Calculations on a free-standing Hf0.5Zr0.5O2 slab (parent phase: non-polar orthorhombic Pbcn, orientation: (101), cation layers: 8) (indexing cell: 4.9 × 5.7 × 5.2 Å, cation order: alternating Hf/Zr planes, H2O coverage: 2 per 41 Å² cell on each face) with r2SCAN+rVV10 (remark: not checked against measurements; it may have no barrier to the lower form; sensitive to the arrangement of H; only metastable) yield a mean cation q_Bader (cation layer 7 from the higher-E_vac face) of 2.69 e and a mean cation q_Bader (cation layer 8 from the higher-E_vac face) of 2.65 e.